crystal; symmetry; functional; result
In5P2Sb3; No. 44; PET-MAD-S 1.6 (machine-learned potential); "softest optical mode frequency at q = 0 (negative if unstable) 40.16 cm⁻¹; average lattice thermal conductivity at 300 K 10.14 W/(m·K); average lattice thermal conductivity of the isotopically pure crystal at 300 K 10.18 W/(m·K)"
MgPb2Sn2Se5; R3m; GGA-PBEsol; softest optical mode frequency at q = 0 (negative if unstable) 37.14 cm⁻¹
TaKO3; No. 221; GGA-PBEsol; softest optical mode frequency at q = 0 (negative if unstable) 59.25 cm⁻¹
SnPb3Se3Te; No. 160; GGA-PBEsol; softest optical mode frequency at q = 0 (negative if unstable) 36.21 cm⁻¹
Sr4SiGeO8; No. 22; rigid-ion Morse (force field); softest optical mode frequency at q = 0 (negative if unstable) 50.50 cm⁻¹
Ba2ScO3; Immm; HISS; softest optical mode frequency at q = 0 (negative if unstable) 86.38 cm⁻¹
CoFe3Nb2; No. 166; MACE-MPA-0 (machine-learned potential); softest optical mode frequency at q = 0 (negative if unstable) 106.3 cm⁻¹
CaPtN; P42/mmc; r²SCAN; softest optical mode frequency at q = 0 (negative if unstable) 61.05 cm⁻¹